monoclinic ordered Hf0.75Zr0.25O2 in C2/m, monoclinic by r2SCAN meta-GGA -> average volume per atom 12.6 Å^3/atom
Sr4SnTe5 in I4/mmm, +1.5% uniaxial strain along [001], other dimensions held by r2SCAN meta-GGA -> calculated lowest direct band-gap energy E_dir 1.054 eV
tetragonal ordered Hf0.5Ti0.5IrCuGa in P-4m2, tetragonal by DFT-LDA -> D(E) averaged from about 0.2 eV below to about 0.2 eV above E_F 0.695 states/eV per atom
tetragonal Ta10VMo in I4/mmm, tetragonal by DFT-LDA -> calculated band gap E_g 0.00 eV
tetragonal ZnGa2SiAs4 in I-42m, tetragonal, ε_biax = +2% in the (100) plane by HSE06 hybrid DFT -> average volume per atom 22.8 Å^3/atom
tetragonal Zr4PdLi in P4/mmm, tetragonal by optB88-vdW -> D(E) averaged from about 0.2 eV below to about 0.2 eV above E_F 0.609 states/eV per atom
hexagonal IrSi2 in P-62m, hexagonal by SG4 -> formation energy -0.42 eV per atom
tetragonal ZnTiN2 in I-42d, tetragonal, ε_biax = +1.5% in the (001) plane by HSE06 hybrid DFT -> calculated lowest direct band-gap energy E_dir 3.666 eV
cubic TaCo2Al in Fm-3m, cubic, under biaxial strain of -2.25% in the (001) plane, other dimensions fixed by r2SCAN+rVV10 -> magnetic moment 0.50 Bohr magnetons per atom; vs measured: unstrained TaCo2Al (L2_1, Fm-3m): saturation moment per atom = 0.375 μB
tetragonal Rh2PdAl in I4/mmm, tetragonal, constrained to the Rh2PdSn lattice by DFT-LDA -> calculated band gap E_g 0.00 eV
MgZn3Se2STe in Cm by HSE06 hybrid DFT -> calculated lowest direct band-gap energy E_dir 2.206 eV
monoclinic MgSbO2F in P21/m, monoclinic, -2% uniaxial deformation along [001] by r2SCAN+rVV10 (remark: without LO-TO splitting) -> maximum zone-center phonon frequency (no LO-TO splitting) 696 cm^-1